crystal  system  functional  remark  Arrhenius E$_a$ of the reaction from the adsorbed state at 250 °C [eV]  log10 of the rate constant from the adsorbed state in s⁻¹ at 250 °C  log10 of the reverse rate constant in s⁻¹ at 250 °C  log10 of the forward turnover frequency in s⁻¹ at 250 °C, neglecting the reverse reaction
amorphous SiO2 with 4.1 OH per nm²  reaction O-H* + Ru(acac)2(CO)2 → O-Ru(acac)(CO)2* + Hacac (Ru(acac)2(CO)2 = bis(acetylacetonato)dicarbonylruthenium), 1.45 nm² cell, gas at 10 Pa  transition-state theory on ωB97M-V//r2SCAN+rVV10  r2SCAN+rVV10 missed its lab check on sticking probabilities; an approximate top, which may be no true saddle; crowded by its periodic images; one patch of a glass that a learned potential made; the saddle may be that of another motion; the slab has a lower form  1.11  1.8  6.2  -2.0